Simulation summary

Q: What does HSE06 on r2SCAN geometries give for an H atom (neighbours In at 1.80 Å (which has 4 O), In at 2.29 Å (5 O); nearest O at 2.64 and 2.67 Å) at an O vacancy holding two H (charge +2; as one H on metal and a hydroxyl; the missing O was bonded to 2 In, 1 Ga and 1 Zn; nearest metals In at 1.6 Å, Ga at 2.4 Å, In at 2.5 Å, Zn at 2.8 Å and In at 3.7 Å) in amorphous InGaZnO_x (In/Ga/Zn molar ratio 4/1/1) (remark: such values missed their lab check, which had only other elements; a learned potential made the glass)?
A: The nuclear quadrupole coupling constant C_Q of ²H is 0.051 MHz and the electric-field-gradient (EFG) asymmetry η is 0.19.

Task: estimate the a collision-limit estimate on PBE0-D3(BJ) result for the gas-phase reaction CF2Cl2 → CF2Cl + Cl (remark: not checked against measurements).
Answer: log₁₀ of the upper-bound high-pressure-limit rate coefficient in s⁻¹ at 200 °C -18.6, log₁₀ of the upper-bound high-pressure-limit rate coefficient in s⁻¹ at 300 °C -12.3 and log₁₀ of the upper-bound high-pressure-limit rate coefficient in s⁻¹ at 400 °C -7.9

Task: estimate the ωB97M-V//ωB97X-D3(BJ) result for the reactant complex of the gas-phase abstraction Ru(CH2CHCHCH2)(PhEt) + H → Ru(cyclo[C(CHCH3)CHCHCHCHCH])(CH2CHCHCH2) + H2 (doublet; PhEt: ethylbenzene) (remark: not checked against measurements).
Answer: relative enthalpy ΔH at 298 K (isolated reactants taken as zero) -81.9 kJ mol⁻¹

Q: What does HSE06 on r2SCAN geometries give for an O atom (bonded to 1 In and 3 Zn at 1.96 to 2.13 Å) (the lower in coupling of 2 such) in amorphous In-Zn oxide (In:Zn = 1:3) (defect-free, quenched sample 4) (remark: such values missed their lab check; a learned potential made the glass)?
A: The ¹⁷O QCC (C_Q) is -3.80 MHz.

Task: estimate the RPBE//rev-vdW-DF2 result for AlH(CH3) dissociation into AlH and CH3 on the Al-terminated (110) surface of γ-TiAl (remark: no saddle was found on the path).
Answer: E_max(proposed path) − E(adsorbed reactant) 0.55 eV

Task: estimate the RPBE ΔSCF on r2SCAN+rVV10 geometries result for a surface Ru atom (bonded to H and 9 Ru; level with the adsorbate-free surface's top heavy atom; one of 2 alike) beside the adsorbed product of the step BH3 → BH2* + H* on adsorbate-free Ru(0001) (adsorbate coverage of 0.99 per nm²) (remark: its lab check passed, but had no case like this; the product may have lower forms).
Answer: Ru 3d5/2 core-level binding energy relative to EF (calibrated against one experimental peak) 279.71 eV and ΔEB(Ru 3d5/2) relative to the substrate line -0.29 eV

Task: estimate the r²SCAN result for the B–vacancy pair moving on the C sublattice in diamond (carbon) (path: the lowest for long-range travel, charge -2) (remark: the pair may not be bound).
Answer: migration barrier Em 3.54 eV

Q: What does detailed balance with unit sticking on optB88-vdW//rev-vdW-DF2 give for I adatom on Al-terminated Al3Ta(110) (remark: the same calculation in rev-vdW-DF2 missed its lab check on binding energies)?
A: The log10(k_des/s⁻¹) at 200 °C is -16.7, the log10(k_des/s⁻¹) at 300 °C is -11.4 and the log10(k_des/s⁻¹) at 400 °C is -7.7.

Task: estimate the r²SCAN result for an In atom (bonded to 6 O; 3.85 Å from the defect) at an O vacancy (charge +2; the missing O was bonded to 4 In and 1 Ga; nearest metals Ga at 2.2 Å, In at 2.2 Å, In at 2.4 Å, In at 2.5 Å and In at 2.6 Å) in In-Ga-O in the amorphous phase (In:Ga at. ratio 3:1) (remark: not checked against measurements; a learned potential made the glass; includes a lasting rearrangement of the glass; without the cell's charged background, about 0.2 eV higher per unit of positive charge; with the core hole its sign may differ).
Answer: initial-state In 1s core-level binding energy shift relative to the In average in the defect-free film -0.05 eV and In 1s BE shift (initial state only, same atom, defective minus pristine) -0.03 eV

Task: estimate the r2SCAN ΔSCF on r2SCAN+rVV10 geometries result for a C atom (bonded to 3 H and C; one of 2 alike) of intact adsorbed AlMe2(OiPr) on amorphous HfO2 with 6.7 OH per nm² (coverage 0.84 per nm²) (remark: not checked against measurements; one small patch, and a learned potential made the glass).
Answer: chemical shift of the C 1s binding energy against C with 3 H and one C as neighbours in the free AlMe2(OiPr) molecule -1.07 eV, initial-state part of the C 1s shift (relative to C bonded to 3 H and C in gaseous AlMe2(OiPr)) 0.16 eV and final-state (screening) part of the C 1s shift (relative to C bonded to 3 H and C in gaseous AlMe2(OiPr)) -1.23 eV

Q: What does r2SCAN+rVV10 give for the reaction H* + H* → H2(g) (recombinative desorption) at neighbouring atoms of two dimers in one row (Ge-H and Ge-H) on H-terminated Ge(001)-(2×1) (surface supercell of 2.56 nm²) (remark: not checked against measurements)?
A: The ΔE_rxn (separated products) is 1.65 eV, the ΔE(ads. products), pre-desorption reaction energy is 1.60 eV and the E_des (product) is 0.05 eV.

Task: estimate the r²SCAN result for Pt on Ga's site in zinc-blende GaAs (F-43m) (net spin 1 μB at charge 0 and 0 μB at charge -1) (remark: the spin is unsure; this method missed its lab check).
Answer: (0/-1) charge transition level above the VBM 0.60 eV and (0/-1) charge transition level below the CBM 0.36 eV

Task: estimate the detailed balance with unit sticking on rev-vdW-DF2 result for Ir(MeCp)(chd) adsorbed on Ir(111) (chd: 1,3-cyclohexadiene) (remark: this method missed its lab check on binding energies).
Answer: log10(k_des/s⁻¹) at 200 °C 5.9, log10(k_des/s⁻¹) at 300 °C 8.1 and log10(k_des/s⁻¹) at 400 °C 9.6

Task: estimate the r²SCAN result for Pca2₁ HfO2 with 6.25% Pb on cation sites, compensated by vacancies on 3.12% of O sites (σ = 0, single SQS configuration, Hf30Pb2O62).
Answer: mean static k value at fixed strain 22.7, ε11^S (static, a = long axis) 20.9, clamped static relative permittivity along b 23.2 and static relative permittivity εr along the polar c-axis at constant strain 23.9

Q: What does HSE06 on r2SCAN geometries give for an O atom (bonded to 3 In and 1 Ga; 3.11 Å from the defect) at an O vacancy holding one H (charge +1; as H on metal; the missing O was bonded to 2 In and 1 Ga; nearest metals In at 2.0 Å, Ga at 2.0 Å, In at 2.1 Å, Ga at 3.0 Å and In at 3.5 Å) in low-density amorphous structure of InGaZnO4 at 5.24 grams per cubic centimetre (remark: such values missed their lab check; a learned potential made the glass)?
A: The ¹⁷O QCC (C_Q) is 3.92 MHz.

Q: What does RPBE on rescaled PBEsol geometries give for the (4 3 -1) surface of NiAl (Pm-3m) (unreconstructed, vicinal to (110)) (remark: not checked against measurements)?
A: The specific surface energy is 1.61 J m-2.

Task: estimate the HSE result for AlN (wurtzite), Be content 16.7% and Ti content 16.7% of cation sites (σ = 0, single SQS configuration, Al32Be8Ti8N48).
Answer: vL along c at constant D 9.56 km s⁻¹

Task: estimate the a collision-limit estimate on CCSD(T)//PBE0-D3(BJ) result for the gas-phase reaction B(GeH3)Cl2 → BCl2 + GeH3 (remark: not checked against measurements).
Answer: log₁₀ of the upper-bound high-pressure-limit rate coefficient in s⁻¹ at 200 °C -19.8, log₁₀ of the upper-bound high-pressure-limit rate coefficient in s⁻¹ at 300 °C -13.3 and log₁₀ of the upper-bound high-pressure-limit rate coefficient in s⁻¹ at 400 °C -8.7

Q: What does rev-vdW-DF2 give for SiCl2 adsorbed on the Si-terminated CoSi2(111) surface (remark: this method missed its lab check on binding energies)?
A: The harmonic Gibbs free energy of adsorption at 10 Pa and 200 °C is -0.94 eV, the harmonic Gibbs free energy of adsorption at 10 Pa and 300 °C is -0.68 eV and the harmonic Gibbs free energy of adsorption at 10 Pa and 400 °C is -0.43 eV.

Task: estimate the RPBE on r2SCAN geometries result for Ir_Zr in a-Zr41Si11N48 (average over sites) (remark: not checked against measurements; a learned potential made the glass; some hops don't start from their lowest state; other atoms move most in some hops; some hops differ from the host atom's; only 2 sites gave a value; sites were chosen for an easy hop of the host's atom).
Answer: Q − Q_self for the vacancy hop, with Zr as the self-diffusing atom (barrier difference less binding) -1.43 eV

Task: estimate the r2SCAN+rVV10 result for P42/nmc-phase ZrO2 whose cation sites are 6.25% Y and whose O sites are 1.56% vacant, the vacancies compensating the dopant (epitaxial constraint: polar phase (111), biaxial strain +2%, orientation of lowest energy for this phase, 1 SQS, Zr30Y2O63) (remark: the tetragonal cell is distorted, and is tetragonal only on average).
Answer: unit-cell volume per cation site 34.48 Å3 and mean biaxial stress (tension positive) 3.4 GPa

Task: estimate the transition-state theory on optB88-vdW//r2SCAN+rVV10 result for bis(ethylcyclopentadienyl)ruthenium adsorbed on a full inhibitor layer of diethyl sulfide (bound by Et2S → C4H9S* + ½ H2; 2.7 per nm²) on bare Cu(111) (1.48 nm² cell) (remark: not checked against measurements; with estimated vibrations).
Answer: Arrhenius Ea for molecular desorption at 250 °C 0.75 eV, log10 of the first-order rate constant for molecular desorption in s⁻¹ at 150 °C 9.3, log10 of the first-order rate constant for molecular desorption in s⁻¹ at 250 °C 11.1 and log10 of the first-order rate constant for molecular desorption in s⁻¹ at 350 °C 12.2

Q: What does HSE give for N_i in silicon (μ_tot(q = +1) = 0 μB, μ_tot(q = 0) = 1 μB) (remark: such values missed their lab check)?
A: The spectral width of the emission at T = 0 K (e⁻ capture, initial q = +1) is 0.03 eV and the emission linewidth at 0 K for hole capture by the 0 charge state is 0.13 eV.

Task: estimate the r2SCAN+rVV10 result for CH4 on wurtzite-type ZnO(10-10) bearing 3.0 singly coordinated OH, 3.0 bridging OH and 3.0 molecular H2O per nm² (molecularly adsorbed at 0.75 per nm²).
Answer: surface preparation energy (distortion to the adsorption geometry) 0.00 eV, adsorbate preparation energy 0.00 eV, adsorbate-slab interaction energy, excluding deformation energies -0.22 eV, E_ads,nl (nonlocal dispersion part of the adsorption energy) -0.12 eV, ΔZPVE upon adsorption 0.03 eV and highest-frequency harmonic mode of the adsorbate 3137 cm⁻¹